DFT results

DFT-r2SCAN run on ZrS2, sheet finished: theoretical band gap = 1.58 eV